{"formula": "SiCl₂F₂* dissociation to SiClF₂* + Cl* on Si-terminated RhSi(011), a MnP-type structure indexed with b < a < c", "xc": "rev-vdW-DF2", "remark": "this method missed its lab check", "transition-state energy relative to the adsorbed reactant [eV]": 0.74, "TS energy vs. gas-phase reactant [eV]": 0.36}
{"formula": "V_O defect in the interface region of Al₂O₃ on Al₀.₂₅Ga₀.₇₅N(0001)", "case": "Al₂O₃/Al₀.₂₅Ga₀.₇₅N interface #2 (N-polar, (0001̄)), 4.7 Å on the amorphous Al₂O₃ side, bonded to 3 Al", "xc": "DFT-HSE06", "remark": "one site in one model; this method missed its lab check", "a_iso (27Al, atom with the most spin, q = +1) [MHz]": 309.8}